{"formula": "PbSiO4", "sg": "#109", "xc": "DFT-PBE", "lattice parameter a [Å]": 6.694, "unit-cell edge length c [Å]": 6.117, "ρ [g/cm^3]": 7.251, "average nearest-neighbor distance [Å]": 1.831}